Calculated properties

| crystal | case | functional | remark | ΔE_f(min) + ΔE_m(long-range) for charge state +2 [eV] |
|---|---|---|---|---|
| vacant O site in amorphous InGaZnO4 | 168-atom cell, configuration 8, Fermi energy at the conduction band edge, ½O2 reference | r2SCAN | a learned potential made the glass; not checked against measurements; corrected for the glass's own relaxation; a lower path may be missing | 3.45 |